DFT results

| Compound | Space group | Case | Theory | Remark | Mean Fermi velocity [×10⁵ m/s] |
|---|---|---|---|---|---|
| CaCdGe | P-62m | r2SCAN structure | DFT (PBEsol) | - | 4.60 |
| monoclinic Ba3Ge2N2 | P21/m | r2SCAN structure, axes b < a < c | DFT (PBEsol) | without dispersion, so weakly bound layers or chains may lie too far apart | 4.07 |
| Nb5Pd4As4 | I4/m | r2SCAN structure | DFT (PBEsol) | - | 2.91 |
| hexagonal Co6HfGe6 | P6/mmm | r2SCAN structure | DFT (r2SCAN) | - | 3.84 |